Simulation summary

crystal  symmetry  system  method  calculated E_gap [eV]
ordered InTe0.5S0.5  Pmn21  uniaxially strained by +2% along [001]  HSE  1.61